initially clean monoclinic HfO₂(1̄11) with 1.5 O per nm² each replaced by 2 Cl, reaction O(surface) + Cl2(g) → 2 Cl(surface) + 1/2 O2(g), 1.31 nm² cell; rev-vdW-DF2//r²SCAN+rVV10 (remark: not checked against measurements); mean reaction energy (from zero up to this coverage) -1.30 eV
Pt(111) + 3.7 I/nm² (adsorbed on the bare surface), reaction HI(g) → I(surface) + 1/2 H2(g), 0.80 nm² cell; rev-vdW-DF2//r²SCAN+rVV10 (remark: r2SCAN+rVV10 missed its lab check; r2SCAN+rVV10's magnetism here may be an artefact); mean reaction energy (from zero up to this coverage) -1.69 eV
initially bare Si(100), with buckled dimers (p(2×2)), after adsorbing 10.2 Br per nm², reaction Br(g) → Br(surface), 1.18 nm² cell; RPBE//r²SCAN+rVV10 (remark: r2SCAN+rVV10 missed its lab check on metals; a rebuilt layer, which a real surface needn't reach); mean reaction energy (from zero up to this coverage) -2.48 eV
Al(100) + 3.1 H/nm² (adsorbed on the bare surface), reaction H(g) → H(surface), 1.27 nm² cell; RPBE//r²SCAN+rVV10 (remark: r2SCAN+rVV10 missed its lab check); mean reaction energy (from zero up to this coverage) -2.13 eV
Cu(111) + 13.7 S/nm² (adsorbed on the bare surface), reaction 1/2 S2(g) → S(surface), 0.66 nm² cell; RPBE//r²SCAN+rVV10 (remark: r2SCAN+rVV10 missed its lab check; a rebuilt layer, which a real surface needn't reach); mean reaction energy (from zero up to this coverage) -1.02 eV; mean reaction energy (from 9.1 per nm² up to this coverage) -0.69 eV
initially bare AlN(101̄0) after substitution of 4.3 N per nm², each by 3 F, reaction N(surface) + 3/2 F2(g) → 3 F(surface) + 1/2 N2(g), 0.93 nm² cell; r²SCAN+rVV10 (remark: not checked against measurements; a rebuilt layer, which a real surface needn't reach); mean reaction energy (from zero up to this coverage) -13.17 eV
initially bare wurtzite ZnO(101̄0) after replacing 6.0 O per nm² by 2 Br apiece, reaction O(surface) + 2 HBr(g) → 2 Br(surface) + H2O(g), 1.34 nm² cell; HSE06//r²SCAN+rVV10 (remark: not checked against measurements); mean reaction energy (from zero up to this coverage) -1.99 eV; mean reaction energy (from 4.5 per nm² up to this coverage) -1.14 eV
Si0.5Ge0.5(100)-(2×1), with one H on each dimer atom, after adsorbing 19.6 O per nm², reaction O(g) → O(surface), 1.23 nm² cell; HSE06//r²SCAN+rVV10 (remark: r2SCAN+rVV10 missed its lab check on metals; a rebuilt layer, which a real surface needn't reach; one random arrangement of the alloy); mean reaction energy (from zero up to this coverage) -6.29 eV